Computed values

At the scalar-relativistic PBE0 level, an isolated neutral He–Bi atom pair (lowest state found, E(AB) − E(A) − E(B)) (remark: not checked against measurements) shows a V(r = 0.35 Å) of 779.2 eV, a V(r = 0.4 Å) of 553.8 eV, a V(r = 0.45 Å) of 402.9 eV and a V(r = 0.5 Å) of 299.8 eV.
At the LAK ΔSCF on r2SCAN geometries level, the mean line of the regular Ti atoms inside the electrode in a stack of TiN(001)/a-SiO₂/TiN(001) stack with 1.7 extra O atoms per nm² (remark: one small model of the interface) shows a Ti 2p3/2 XPS peak position in binding energy (EF = 0, calibrated to one measured peak) of 454.97 eV.
At the RPBE ΔSCF on r2SCAN+rVV10 geometries level, a Ge atom (bonded to 3 Cu of the surface) of reacted GeCl2 (split into Ge (on Cu) and 2 × Cl (on Cu)) on clean (111) surface of copper (adsorption density 1.14 nm⁻²) (remark: not checked against measurements; a 3p hole stands in for the 3d one; other products may be lower) shows a XPS chemical shift of Ge 3d5/2 vs. Ge bonded to 2 Cl in GeCl₂(g) (adsorbate-free surface work function added) of -5.27 eV.
At the r2SCAN+rVV10 level, an isolated TiO₂(001) slab of 6 cation layers cleaved from bulk anatase (I41/amd) (2 by 2 cell, each surface having taken up 3 HCl for every 57 Å²) (remark: not checked against measurements; sensitive to the arrangement of H) shows an effective CN in cation plane 1, counted from the surface of higher vacuum energy of 5.2, an effective CN in cation plane 2, counted from the surface of higher vacuum energy of 5.9, an effective CN in cation plane 3, counted from the surface of higher vacuum energy of 6.0, an effective CN in cation plane 4, counted from the surface of higher vacuum energy of 6.0, an effective CN in cation plane 5, counted from the surface of higher vacuum energy of 5.9 and an effective CN in cation plane 6, counted from the surface of higher vacuum energy of 5.2.
At the transition-state theory on PBE0-D3(BJ) on r2SCAN+rVV10 geometries level, one H2 molecule in glassy Si₄O₅N₂ (remark: not checked against measurements; a learned potential made the glass; uncertain by an order of magnitude or more; a real film may be far more permeable; in some cells the top is approximate, as no saddle converged) shows a log10 P (P in mol m⁻¹ s⁻¹ Pa⁻¹, dilute gas, 25 °C, median of 5 cells) of -24.0, a log10 P (P in mol m⁻¹ s⁻¹ Pa⁻¹, dilute gas, 200 °C, median of 5 cells) of -19.9, a log10 P (P in mol m⁻¹ s⁻¹ Pa⁻¹, dilute gas, 400 °C, median of 5 cells) of -17.8 and a log10 P (P in mol m⁻¹ s⁻¹ Pa⁻¹, dilute gas, 900 °C, median of 5 cells) of -15.6.
At the PBEsol on r2SCAN+rVV10 geometries level, a freestanding (1̄11)-oriented monoclinic Hf₀.₅Zr₀.₅O₂ (P21/c) thin film with a thickness of 6 cation layers (Hf and Zr in alternate planes, bare, doped with 2 La for Hf and 1 O vacancy per 44 Å² cell, dopants in the outermost cation layer) (remark: the same calculation in r2SCAN+rVV10 missed its lab check) shows a segregation energy relative to the film center (negative if favorable) of -1.427 eV per La.
According to LDA, O-deficient orthorhombic Pca2_1 ZrO₂ with uncompensated vacancies on 1.56% of the O sites (zero stress, Zr₃₂O₆₃ supercell, homogeneous polarization switching via the tetragonal phase) (remark: the same calculation in r2SCAN+rVV10 missed its lab check; real films switch at far lower fields) has a homogeneous-switching coercive field from the path's steepest slope, forward of 11.0 MV/cm and an ideal coercive field from the steepest point of the switching energy profile, backward of 11.0 MV/cm.
At the r2SCAN+rVV10 level, a surface Al atom (bonded to 3 O, and to C of the adsorbate; 0.2 Å above the adsorbate-free surface's top heavy atom) beside intact adsorbed CO on clean (0001)-oriented α-Al₂O₃ surface (adsorption density 0.73 nm⁻²) shows a d_Al-O of 1.70 angstrom and a distance from surface Al to the bonded C atom of the adsorbate of 2.15 angstrom.
At the harmonic transition-state theory on rev-vdW-DF2 level, the reaction CH3CH2C(O)CHCHCCH* + O* → CH3CHC(O)CHCHCCH* + OH* on Mo(110) (remark: this method missed its lab check on barriers; the barrier may be too low, as DFT didn't follow the whole path) shows a log10 of the forward rate constant in site⁻¹ s⁻¹ at 200 °C and unit coverages of -3.0, a log10 of the forward rate constant in site⁻¹ s⁻¹ at 300 °C and unit coverages of -0.2, a log10 of the forward rate constant in site⁻¹ s⁻¹ at 400 °C and unit coverages of 1.8 and a lg(k_rev/s⁻¹) at 300 °C, site-normalised, unit coverages of 6.2.
According to optB88-vdW//rev-vdW-DF2, SiHCl₂* dissociation to SiHCl* + Cl* on Si-terminated RhSi(011), a MnP-type structure indexed with b < a < c (remark: not checked against measurements) has a ΔE_rxn (species adsorbed separately) of -0.31 eV.
At the ωB97M-V//r2SCAN+rVV10 level, the etch step (*O)2(*SiH)SiF + HF(g) + H2O(g) → (*O)2SiF2 + *SiH2 + H2O(g) (HF breaking the Si-Si dimer bond, with H2O as the proton's relay; O inserted in two of its back bonds) on Si(100)-(2×1):H with one H on each dimer atom (periodic surface cell, 1.18 nm² in area) (remark: r2SCAN+rVV10 missed its lab check on barriers) shows an intrinsic barrier from the adsorbed state of 1.37 eV, a transition state energy with respect to the separated reactants of 0.57 eV and a backward barrier from the adsorbed product state of 2.84 eV.
At the r2SCAN+rVV10//rev-vdW-DF2 level, the reaction TiCl4(g) + 13/3 Al(CH3)3(g) + 13/2 H2(g) → Al3Ti(s) + 4/3 AlCl3(g) + 13 CH4(g) (remark: this method missed its lab check, putting depositions too far uphill) shows a reaction energy from total electronic energies of -10.33 eV, a reaction free energy at 200 °C with each gas at 1 bar of -9.44 eV, a reaction free energy at 300 °C with each gas at 1 bar of -9.47 eV and a reaction free energy at 400 °C with each gas at 1 bar of -9.47 eV.
According to transition-state theory on rev-vdW-DF2//r2SCAN+rVV10, the reaction [C2H3O2]* + Ru(tmm)(CO)3 → [C2H3O2]Ru(tmm)(CO)2* + CO (Ru(tmm)(CO)3 = tricarbonyl(trimethylenemethane)ruthenium) at a full inhibitor layer of acetic acid (bound by AcOH + OH* → C2H3O2* + H2O; 3.8 per nm²) on disordered RuO2 layer on Ru(0001), with 3.8 OH per nm² (a model of ruthenium's native oxide) (1.57 nm² cell, gas at 10 Pa) (remark: not checked against measurements; an unconfirmed saddle; its electronic state is in doubt; one patch of a glass that a learned potential made; with estimated vibrations) has a log10 of the site-normalised net rate (s⁻¹) at 150 °C, parallel reactions not considered of -16.5, a log10 of the site-normalised net rate (s⁻¹) at 250 °C, parallel reactions not considered of -13.6 and a log10 of the site-normalised net rate (s⁻¹) at 350 °C, parallel reactions not considered of -11.6.
At the r2SCAN+rVV10 level, a free-standing (001) film of 6 cation layers cut from monoclinic (P21/c) Hf0.5Zr0.5O2 (Hf and Zr in alternate planes, with 2 HCl taken up on each face per 27 Å² cell) (remark: not checked against measurements; sensitive to the arrangement of H) shows a separation of cation layers 1 and 2 (layer 1 at the face with the higher vacuum level) of 2.637 angstrom, a separation of cation layers 2 and 3 (layer 1 at the face with the higher vacuum level) of 2.626 angstrom, a separation of cation layers 3 and 4 (layer 1 at the face with the higher vacuum level) of 2.625 angstrom, a separation of cation layers 4 and 5 (layer 1 at the face with the higher vacuum level) of 2.628 angstrom and a separation of cation layers 5 and 6 (layer 1 at the face with the higher vacuum level) of 2.635 angstrom.
At the HSE06 on r2SCAN geometries level, F-substituted beta-Ga₂O₃ (C2/m, O-site fraction 1.67%, dopant concentration 9.5×10²⁰ cm⁻³) (uncharged dopants in a regular array, each next to 3 gallium atoms (1 in tetrahedral positions), r2SCAN lattice as before doping, mirror-only site symmetry, SOC ignored) (remark: this method missed its lab check; another form is close in energy, and other methods may prefer it) shows a calculated doped-minus-undoped band gap difference using the host-like band edges of -0.155 eV.
At the GGA-PBEsol level, wurtzite AlN with 8.33% Zn and 8.33% Zr on the cation sublattice ((0001) epitaxial film, -3% biaxial strain, alloy modeled by one Al₄₀Zn₄Zr₄N₄₈ SQS) (remark: the same calculation in r2SCAN+rVV10 missed its lab check) shows an ε∞ perpendicular to c of 5.10 and an extraordinary component of the high-frequency dielectric tensor, E ∥ c of 5.49.
At the LAK on r2SCAN geometries level, interstitial H (charge 0; as H on metal; nearest metals Zn at 1.7 Å, Ga at 2.5 Å, In at 2.8 Å, Ga at 2.9 Å and In at 2.9 Å) in amorphous mixed oxide of indium, gallium and zinc in the atomic proportions 3:2:1 (remark: not checked against measurements; a learned potential made the glass; this form is never the stable one in HSE06) shows a square root of the second central moment of the full EPR spectrum due to In, Ga and H hyperfine interactions of 17.8 mT, a root-mean-square width of the entire electron spin resonance spectrum arising from indium, gallium and hydrogen hyperfine interactions (neglecting the nucleus that broadens it most) of 10.3 mT and a participation ratio (PR) of the spin density as a fraction of a roughly 170-atom cell of 0.031.
According to r²SCAN, an O atom (bonded to 3 In and 1 Zn; 2.96 Å from the defect) at an O vacancy holding two H (charge +2; as one H on metal and a hydroxyl; the missing O was bonded to 3 In and 1 Zn; nearest metals Zn at 1.9 Å, In at 2.2 Å, In at 2.2 Å, In at 2.7 Å and Zn at 3.3 Å) in amorphous oxide of In and Zn in the atomic ratio 1:1 (remark: such values missed their lab check; a learned potential made the glass; the structure isn't a minimum in HSE06) has a ¹⁷O quadrupole coupling C_Q (eQV_zz/h) of -2.59 MHz and an electric field gradient asymmetry parameter of 0.29.
According to r²SCAN, SiC (P63mc) (4H polytype, in tension along [10-11], other stresses relaxed) has a stored elastic energy at 15% elongation of 271.1 meV atom⁻¹, a stored elastic energy at 17.5% elongation of 350.8 meV atom⁻¹, a stored elastic energy at 19.1% elongation of 404.1 meV atom⁻¹ and a stored elastic energy at 20% elongation of 433.0 meV atom⁻¹.
According to PBE0-D3(BJ) on r2SCAN+rVV10 geometries, the reaction Si-H + HF → Si-F + H2 of one molecule with one Si-H bond in hydrogenated amorphous silicon nitride (SiN:H) with 20% H (modelled as Si44N62H26) (at one 1.49 Å bond picked as typical, with the attacked Si bonded to 1 H and 3 N, and the leaving H to 1 Si) (remark: not checked against measurements; the glass is a bond-switching model) has an encounter complex energy relative to the infinitely separated molecule and glass of -0.44 eV.
At the LAK level, MoGe2 (Pnma) (r2SCAN structure, axes b < a < c) shows an average Fermi velocity of 3.56 ×10⁵ m/s.
According to RPBE, B diffusing interstitially in hcp Co (P6₃/mmc, no. 194) (path: the lowest for long-range travel within one plane) has a diffusion barrier of 0.92 eV.
At the r²SCAN level, an interstitial Fe atom (Feᵢ) in beta-Si₃N₄ (total spin moment of 4 μB in the +2 charge state and 3 μB in the +1 charge state) shows a generalised configuration coordinate offset ΔQ between the +2 and +1 charge states of 0.76 amu^½ Å and a ΔR_max between charge states +2 and +1 of 0.06 angstrom.
At the PBE0-D3(BJ)//ωB97X-D3(BJ) level, O-atom loss on electron ionization of gaseous TiOCl (products: TiCl⁺ + O + 2 e⁻) (remark: not checked against measurements) shows a 0 K thermochemical limit for the reaction of 13.80 eV.